Computed values

Task: estimate the transition-state theory on optB88-vdW//r2SCAN+rVV10 result for tetrakis(dimethylamido)hafnium adsorbed on a full inhibitor layer of butanethiol (bound by BuSH → C4H9S* + ½ H2; 5.0 per nm²), less one molecule per cell, on Mo(110)-(2×1)-O (0.5 ML, threefold hollow sites) (1.82 nm² supercell) (remark: not checked against measurements; the reference layer relaxed to a lower form; with estimated vibrations).
Answer: base-10 logarithm of the rate constant for desorption of the intact molecule in s⁻¹ at 150 °C 9.2, base-10 logarithm of the rate constant for desorption of the intact molecule in s⁻¹ at 250 °C 11.1 and base-10 logarithm of the rate constant for desorption of the intact molecule in s⁻¹ at 350 °C 12.4

Task: estimate the transition-state theory on r2SCAN+rVV10 result for tricarbonyl(trimethylenemethane)ruthenium adsorbed on a full inhibitor layer of trimethoxy(propyl)silane (bound by Si(nPr)(OMe)3 → SiC6H15O3* + ½ H2; 1.4 per nm²) on pristine Co(0001) (10 Pa gas pressure, 1.47 nm² cell) (remark: not checked against measurements; it binds more strongly between the inhibitors; with estimated vibrations).
Answer: log10 of the equilibrium site occupancy (fraction of sites) by the intact molecule at 250 °C, neglecting reactions -9.3

Task: estimate the r2SCAN+rVV10 result for tricarbonyl(trimethylenemethane)ruthenium adsorbed on a full inhibitor layer of imidazole (bound by imidazole → C3H3N2* + ½ H2; 6.1 per nm²), less one molecule per cell, on pristine Cu(111) (1.48 nm² supercell).
Answer: closest approach of the molecule's O to any inhibitor H atom 2.40 angstrom, height of the precursor Ru atom above the topmost heavy atom of the undisturbed layer 2.4 angstrom and sum of the Bader net atomic charges over the adsorbed molecule -0.04 e

Q: What does transition-state theory on r2SCAN+rVV10 give for bis(cyclopentadienyl)cobalt adsorbed on clean TiN(100) (10 Pa gas pressure, 1.16 nm² cell) (remark: not checked against measurements)?
A: The log10 of the equilibrium site occupancy (fraction of sites) by the intact molecule at 250 °C, neglecting reactions is -4.1.

Task: estimate the rev-vdW-DF2//r2SCAN+rVV10 result for the reaction Co(iPr-amd)2 → Co(iPr-amd)* + iPr-amd* (Co(iPr-amd)2 = bis(N,N'-diisopropylacetamidinato)cobalt) on pristine Ru(0001) (1.57 nm² supercell) (remark: not checked against measurements).
Answer: ΔE, separated reactants → adsorbed products, annealed surface -4.11 eV

Q: What does optB88-vdW//r2SCAN+rVV10 give for the reaction Mo(NMe2)3* + H2 → MoH(NMe2)2* + HNMe2 on methylated amorphous SiO2 (a model of SiOCH), with 2.8 Si-CH3 and 1.4 OH per nm², carrying the product of O-H* + Mo(NMe2)4 → O-Mo(NMe2)3* + HNMe2 (1.45 nm² cell) (remark: not checked against measurements; a bond of the adsorbed molecule is much longer than in the gas; one patch of a glass that a learned potential made; the reference surface isn't in its lowest form; the reference surface relaxed to a lower form; the slab may have a lower form)?
A: The activation energy E_a referenced to the adsorbed state is 1.24 eV.

Task: estimate the transition-state theory on rev-vdW-DF2//r2SCAN+rVV10 result for tetrakis(dimethylamido)hafnium adsorbed on a full inhibitor layer of butylphosphonic acid (bound by BuPO3H2 + OH* → PC4H10O3* + H2O; 1.4 per nm²) on a-WO3 with 4.1 OH/nm² (W native oxide model) (1.46 nm² supercell) (remark: not checked against measurements; one patch of a glass that a learned potential made; with estimated vibrations).
Answer: base-10 logarithm of the rate constant for desorption of the intact molecule in s⁻¹ at 150 °C 10.9

Task: estimate the r2SCAN+rVV10 result for H2 adsorbed on Si(100)-(2×1), with one H on each dimer atom, carrying the product of RuO4 → RuO3* + O* (with further changes of bonds, opening one of the surface's Si-Si bonds, with one of its O inserted into a bond of the surface) (1.18 nm² supercell) (remark: the precursor's own reaction is doubtful; the reference surface relaxed to a lower form).
Answer: minimum H(molecule)–Ru(surface) distance 3.17 angstrom

Q: What does optB88-vdW//r2SCAN+rVV10 give for the reaction O-H* + LaCp3 → O-La(C5H5)2* + CpH (LaCp3 = tris(cyclopentadienyl)lanthanum) at a full inhibitor layer of butanethiol (bound by BuSH + OH* → C4H9S* + H2O; 3.3 per nm²), less one molecule per cell, on amorphous HfO2 with 6.7 OH per nm² (1.19 nm² cell) (remark: not checked against measurements; one patch of a glass that a learned potential made)?
A: The transition-state level, with the zero of energy at the separated reactants is -0.99 eV, the activation energy E_a referenced to the adsorbed state is 0.70 eV, the ΔE_TS, inhibited minus uninhibited surface, each at its best site is 0.32 eV, the energy of the adsorbed products relative to the separated reactants is -1.37 eV and the ΔE_rxn (separated reactants → separated products) is -0.52 eV.

Task: estimate the transition-state theory on HSE06-D3(BJ)//r2SCAN+rVV10 result for the reaction C3H9OSi* + H* → C3H10OSi at a full inhibitor layer of (dimethylamino)trimethylsilane (bound by SiMe3(NMe2) + H* → SiC3H9* + C2H7N; 2.8 per nm²) on hydroxylated wz-ZnO(0001) slab with a bridging OH surface density of 5.6 nm⁻² (1.44 nm² supercell) (remark: r2SCAN+rVV10 missed its lab check on layers' densities and losses; the polar slab has an unscreened field).
Answer: −k_B d ln k_des/d(1/T) of the gaseous product at 250 °C 1.59 eV and log10 of the desorption rate constant of the gaseous product in s⁻¹ at 250 °C 2.9

Q: What does r2SCAN+rVV10 give for the reaction Hf(NEtMe)4 → Hf(NEtMe)3* + NEtMe* (Hf(NEtMe)4 = tetrakis(ethylmethylamido)hafnium) on OH-terminated amorphous InGaZnO4 (6.9 OH nm⁻²) (2.33 nm² supercell) (remark: this method missed its lab check on barriers; a higher saddle may lie on the way; a lower path may exist; includes a rearrangement of the surface; one patch of a glass that a learned potential made; the adsorbed molecule has a nearly broken bond; the slab has a lower form)?
A: The activation energy E_a referenced to the adsorbed state is 1.11 eV.

Task: estimate the transition-state theory on rev-vdW-DF2//r2SCAN+rVV10 result for the reaction Ge-H* + MoO2Cl2 → Ge-Cl* + MoHO2Cl on Ge(100)-(2×1), with one H on each dimer atom (1.28 nm² cell, gas at 10 Pa) (remark: this method missed its lab check on sticking probabilities).
Answer: Arrhenius activation energy for reaction from the adsorbed state (250 °C) 0.74 eV, log10(k/s⁻¹) from the adsorbed state at 250 °C 5.0, log10 k_r (reverse reaction, k_r in s⁻¹) at 250 °C 10.7 and log10 of the probability of reaction per gas-surface collision at 250 °C -8.8

Task: estimate the transition-state theory on optB88-vdW//r2SCAN+rVV10 result for the reaction Mo(CO)6 → Mo(CO)5* + CO on θ-TaN(0001) with a complete NH layer occupying the sites of the next N layer (10 Pa gas pressure, 0.89 nm² cell) (remark: not checked against measurements; a product has no bond to the surface, and might desorb; a structure isn't fully relaxed; its electronic state is in doubt).
Answer: −k_B d ln k_des/d(1/T) of the gaseous product at 250 °C 0.18 eV and log10 of the desorption rate constant of the gaseous product in s⁻¹ at 250 °C 12.2

Q: What does transition-state theory on optB88-vdW//r2SCAN+rVV10 give for MoF6 adsorbed on a full inhibitor layer of aniline (bound by aniline → C6H6N* + ½ H2; 2.7 per nm²) on pristine W(110) (1.48 nm² supercell) (remark: not checked against measurements; with estimated vibrations)?
A: The Arrhenius desorption activation energy of the intact molecule at 400 °C is 2.03 eV, the base-10 logarithm of the rate constant for desorption of the intact molecule in s⁻¹ at 250 °C is -3.0, the base-10 logarithm of the rate constant for desorption of the intact molecule in s⁻¹ at 400 °C is 1.4 and the base-10 logarithm of the rate constant for desorption of the intact molecule in s⁻¹ at 550 °C is 4.1.

Task: estimate the transition-state theory on ωB97M-V//r2SCAN+rVV10 result for the reaction MoO2(acac)2 → MoO2(acac)* + acac* (MoO2(acac)2 = bis(acetylacetonato)dioxomolybdenum) on hydroxylated monoclinic ZrO2(-111), with 4.5 bridging OH per nm² (1.33 nm² cell, gas at 10 Pa) (remark: r2SCAN+rVV10 missed its lab check on sticking probabilities; a lower path may exist; includes a rearrangement of the surface; other bonds change too; the saddle may be that of another motion; with estimated vibrations).
Answer: lg(r_net / s⁻¹) per site, competing pathways excluded, T = 150 °C 3.2, lg(r_net / s⁻¹) per site, competing pathways excluded, T = 250 °C 4.1, lg(r_net / s⁻¹) per site, competing pathways excluded, T = 350 °C 4.1 and lg(r_net / s⁻¹) per site, competing pathways excluded, T = 450 °C 3.4

Q: What does transition-state theory on rev-vdW-DF2//r2SCAN+rVV10 give for the reaction Ru(EtCp)2 → Ru(EtCp)* + EtCp* (Ru(EtCp)2 = bis(ethylcyclopentadienyl)ruthenium) at a full inhibitor layer of (dimethylamino)trimethylsilane (bound by SiMe3(NMe2) → SiC5H14N* + ½ H2; 1.9 per nm²), less one molecule per cell, on pristine Ir(111) (10 Pa gas pressure, 1.59 nm² cell) (remark: not checked against measurements; from a constrained structure, not a true saddle; with estimated vibrations)?
A: The Arrhenius activation energy for reaction from the adsorbed state (250 °C) is 0.26 eV, the log10(k/s⁻¹) from the adsorbed state at 250 °C is 10.2, the log10 k_r (reverse reaction, k_r in s⁻¹) at 250 °C is 6.1 and the log10 of the forward turnover frequency in s⁻¹ at 250 °C, neglecting the reverse reaction is 4.1.

Q: What does r2SCAN+rVV10 give for the reaction C3H9OSi* + H2 → C3H10OSi + H* at a full inhibitor layer of (dimethylamino)trimethylsilane (bound by SiMe3(NMe2) + H* → SiC3H9* + C2H7N; 2.5 per nm²) on non-crystalline RuO2 skin on Ru(0001) carrying 3.8 OH groups per nm² (native oxide of ruthenium, modelled) (1.57 nm² supercell) (remark: an unconfirmed saddle; one patch of a glass that a learned potential made; the saddle covers only part of the step; the top comes before the co-reactant splits)?
A: The d_TS(H–O) of the bond formed in the reaction is 3.13 angstrom, the H-H distance at the transition state, for a bond that the reaction breaks is 0.75 angstrom, the O-Ru interatomic distance at the TS geometry (shorter of two bonds broken in the reaction) is 2.02 angstrom, the oxygen–ruthenium distance in the transition state for the longer of the two such bonds broken in the reaction is 2.65 angstrom and the lower bound on ν_imag of the transition state is 33 cm⁻¹.

Q: What does transition-state theory on ωB97M-V//r2SCAN+rVV10 give for tetrakis(tert-butoxo)hafnium adsorbed on clean, unfunctionalized surface of amorphous Al2O3 (1.11 nm² supercell) (remark: not checked against measurements; crowded by its periodic images; one patch of a glass that a learned potential made)?
A: The Arrhenius desorption activation energy of the intact molecule at 250 °C is 3.99 eV, the base-10 logarithm of the rate constant for desorption of the intact molecule in s⁻¹ at 150 °C is -24.2, the base-10 logarithm of the rate constant for desorption of the intact molecule in s⁻¹ at 250 °C is -15.1, the base-10 logarithm of the rate constant for desorption of the intact molecule in s⁻¹ at 350 °C is -9.0 and the base-10 logarithm of the rate constant for desorption of the intact molecule in s⁻¹ at 450 °C is -4.6.

Q: What does transition-state theory on HSE06-D3(BJ)//r2SCAN+rVV10 give for bis(ethylcyclopentadienyl)ruthenium adsorbed on a full inhibitor layer of bis(dimethylamino)dimethylsilane (bound by SiMe2(NMe2)2 + H* → SiC4H12N* + C2H7N; 2.0 per nm²), less one molecule per cell, on a-MoO3 with 4.1 OH/nm² (Mo native oxide model) (10 Pa gas pressure, 1.46 nm² cell) (remark: not checked against measurements; one patch of a glass that a learned potential made; the adsorbed precursor is ionized, so this holds only at about one per cell; with estimated vibrations)?
A: The log10 of the equilibrium site occupancy (fraction of sites) by the intact molecule at 250 °C, neglecting reactions is -6.7.

Q: What does transition-state theory on rev-vdW-DF2//r2SCAN+rVV10 give for the reaction Ru(EtCp)2 → C14H17Ru* + H* (by C-H scission; Ru(EtCp)2 = bis(ethylcyclopentadienyl)ruthenium) at a full inhibitor layer of butanethiol (bound by BuSH → C4H9S* + ½ H2; 6.5 per nm²) on clean NiAl(110) (10 Pa gas pressure, 0.92 nm² cell) (remark: not checked against measurements; a surface atom is drawn up, over an unknown barrier; an inhibitor lifts off the surface, over an unknown barrier; crowded by its periodic images; from a constrained structure, not a true saddle; includes a rearrangement of the surface; its electronic state is in doubt; with estimated vibrations)?
A: The Arrhenius activation energy for reaction from the adsorbed state (250 °C) is 3.22 eV and the log10(k/s⁻¹) from the adsorbed state at 250 °C is -17.0.

Task: estimate the transition-state theory on r2SCAN+rVV10 (no better than guessing on published processes) result for the initial uptake of MoO2Cl2 with no inhibitor on bare Mo(110) versus aminated monoclinic HfO2(001), with 3.8 bridging NH2 and 3.8 bridging OH per nm² (precursor at 10 Pa) (remark: this method missed its lab check on sticking probabilities; first steps on ideal surfaces, not a film's selectivity; the slab has a lower form; this approach missed its lab check on selectivity; uptake on Mo(110) may be too high; uptake on nitrided HfO2 may be too high).
Answer: log10 of the uptake rate on Mo(110) over that on nitrided HfO2 (250 °C) 0.0, log10 of the uptake rate on Mo(110) over that on nitrided HfO2 (400 °C) 0.0 and log10 of the uptake rate on Mo(110) over that on nitrided HfO2 (550 °C) 0.3